HSE06 run on chalcopyrite CdSiAs₂, Fe dopant on a Cd site (FeCd), 1 in 8 finished: theoretical widest DOS gap near the Fermi level E_F = 1.389 eV, theoretical ε(lowest unoccupied) − ε(highest occupied) = 1.389 eV, total magnetization of the cell = 4 μB, largest on-site spin moment = 3.491 μB; vs experimental value: undoped CdSiAs2 (I-42d): band gap = 1.6 eV
HSE06 run on intermetallic Ba₂Ga₃Sn (Pmm2), neutral Sn on the Ga site (SnGa) (next to 2 Ga and 1 Sn), 24-atom cell, from the pure elements (remark: doubtful: it includes the strain energy of another functional's geometry) finished: formation energy = -0.08 eV
PBEsol run on TiNbFe4 (F-43m), neutral Fe-on-Nb antisite, 24-atom cell, from the pure elements finished: formation energy = 0.96 eV
r2SCAN+rVV10 run on Ga₂MnWO₈ (gallium manganese tungsten oxide) (Cmmm) finished: CBM effective mass = 0.51 m₀
AM05+U run on intermetallic Yb₂GdIn₃ (P3̄m1) (remark: doubtful: it includes the strain energy of another functional's geometry) finished: enthalpy of mixing ΔH_mix from the Pm3̄m end members YbIn and GdIn = 3.317 meV/atom
N12 run on BaSr3O3 (R3m) finished: bulk modulus = 41 GPa
PBEsol run on SrNiO₃ (strontium nickel oxide) (P6₃mc) finished: elastic stiffness c13 = 25.55 GPa, elastic stiffness c33 = 214.4 GPa, elastic stiffness c44 = 3.71 GPa, Poisson's ratio from the Hill-averaged bulk and shear moduli = 0.361
r²SCAN run on intermetallic Ag₄Cu(100) surface (Cmcm), 7.9 Å film finished: E_vac − E_F = 4.14 eV
r²SCAN run on intermetallic NbNi₂Al₃(110) surface (P4/mmm), 8.1 Å film finished: E_vac − E_F = 4.55 eV
r²SCAN run on SnBe₂SiSbAs₃ (P1) finished: calculated density = 4.831 g/cm^3, average nearest-neighbor distance ⟨d_NN⟩ = 2.344 angstrom, cell length a = 5.597 angstrom, b = 5.604 angstrom, c-axis lattice parameter = 6.852 angstrom, mean interatomic distance between arsenic and its 4 nearest neighbouring atoms = 2.397 angstrom
optB88-vdW run on Ba2AuTe2F2 (P-4m2) finished: DOS near E_F (about ±0.4 eV) = 0.431 states/eV per atom
HSE06 run on ordered SnS₀.₅Se₁.₅ (P2/m), nanosheet, 1 layer (remark: doubtful) finished: ionisation energy = 6.69 eV
MACE-MPA-0 (machine-learned potential) run on Ga₄SiO₈(001) surface (C2/m), 15.1 Å film finished: γ_surf = 1.20 J/m2
r²SCAN run on RbAuSeS2 (C2/c) finished: theoretical minimum direct band gap = 2.055 eV
PBEsol run on ordered Sn₀.₅Ge₀.₅Se, Br dopant on a Se site (BrSe) (next to 2 Ge and 1 Sn) in a sheet, 1 in 16 (remark: doubtful) finished: ΔE_sub = 0.45 eV
r2SCAN+D3(BJ) run on GaIn₅Se₄S₂ (P3m1) finished: cell length a = 3.924 angstrom, c-axis lattice parameter = 24.83 angstrom